Computed values

Within HSE, the Al–B complex (Al_B–B_N) in hexagonal boron nitride (at the measured lattice, charge -1, spin 1/2, about Cs symmetry, nucleus: B with 3 B at 1.62 to 1.82 Å and 1 Al at 1.91 Å, part of the defect and with the most spin) (remark: in a test radical the isotropic part was over 25% off the all-electron value) is found to have an isotropic ¹¹B hyperfine coupling a of 161 MHz and an axial ¹¹B hyperfine coupling b (A∥ = a + 2b) of 32.2 MHz.
An O atom (bonded to 3 Ga; 3.64 Å from the defect) at interstitial H (charge -1; as H on metal; nearest metals Ga at 1.5 Å, Ga at 2.4 Å, Ga at 3.1 Å, Ga at 3.2 Å and Ga at 3.3 Å) in non-crystalline Ga2O3 was studied in LAK on r²SCAN geometries (remark: such values missed their lab check; a learned potential made the glass; usually not the lowest form at this charge; the sign means little, as η is near 1), where its quadrupole coupling C_Q of ¹⁷O equals -4.53 MHz.
Intact adsorbed Mo(CO)6 on surface-fluorinated monoclinic HfO2(001) bearing 7.6 bridging fluorine atoms per square nanometer (adsorption density 0.95 nm⁻²) was studied in r²SCAN on r²SCAN+rVV10 geometries (remark: one of several forms of this termination; the surface is metastable, as it has a lower form), where its shift of the vacuum level by the adsorbate (relative to the adsorbate-free surface) equals -0.87 eV.
Within GGA-PBEsol, the band of the O-H stretch of weakly hydrogen-bonded OH bonded to Si (the higher in wavenumber of 2 such; 3 modes per cell) at the reacting site after the step O-SiMe3* + [AlMe2(OiPr)]2 → O-Al2Me3(OiPr)2* + SiMe4 (earlier: SiMe3(NMe2) binds at O-H and loses NMe2 as HNMe2) on low-cristobalite SiO2(101) (single-silanol coverage: 4.9 nm⁻²) (simulation cell of 1.6 nm²) (remark: not checked against measurements; the product may have lower forms) is found to have an infrared intensity (per cell, field normal to the surface) of 74 km/mol.
Ta migration by the vacancy mechanism in OsAl (Pm-3m) (starting from Ta on Os's site and a vacancy of Os, whose lowest pair has Ta moved to Al's site) was studied in RPBE on r²SCAN geometries (remark: the same calculation in r2SCAN missed its lab check; an upper bound), where its activation energy of diffusion at a fixed vacancy concentration equals 2.46 eV.
The reaction O-H* + InCp → O-In* + CpH (first ligand exchange) on (0001) surface of α-Al2O3, hydroxylated with 15.3 bridging OH per nm² (simulation cell of area 1.37 nm²) was studied in transition-state theory on r²SCAN+rVV10 (remark: this method missed its lab check on barriers), where its log10 of the rate of crossing the barrier in s⁻¹ (from the gas at 1 Torr, per free site, 100 °C) equals -6.5, its log10 of the rate of crossing the barrier in s⁻¹ (from the gas at 1 Torr, per free site, 200 °C) equals -4.8, its log10 of the rate of crossing the barrier in s⁻¹ (from the gas at 1 Torr, per free site, 300 °C) equals -3.6, its log10 of the rate of crossing the barrier in s⁻¹ (from the gas at 1 Torr, per free site, 400 °C) equals -2.8, its log10 of the rate constant of crossing the barrier in s⁻¹ (from the adsorbed state, 100 °C) equals -2.1 and its log10 of the rate constant of crossing the barrier in s⁻¹ (from the adsorbed state, 200 °C) equals 1.0.
Within HSE06 on r²SCAN geometries, an In atom (bonded to 6 O; 3.68 Å from the defect) at an O vacancy with one H 2.9 Å away (charge -1; as H on metal; the missing O was bonded to 3 In and 1 Zn; the metals nearest to the vacant site are In at 1.9 Å, In at 2.1 Å, Zn at 2.2 Å, In at 2.2 Å and In at 3.6 Å) in a-InGaZnO (In:Ga:Zn = 4:1:1) (remark: such values missed their lab check, which had only other elements; a learned potential made the glass; it may ionize in a larger cell; metals trap two of the electrons, and in HSE06 such forms are almost never as stable as charge +1) is found to have a quadrupole coupling C_Q of ¹¹⁵In of 120 MHz.
Ba on Zr's site in HfZrO4 (P-1) (an ordered alloy) was studied in DD-RSH-CAM, where its transition level above valence band (+4/0) equals 1.60 eV, its transition level below conduction band (+4/0) equals 4.92 eV, its transition level above valence band (0/-2) equals 2.36 eV and its transition level below conduction band (0/-2) equals 4.16 eV.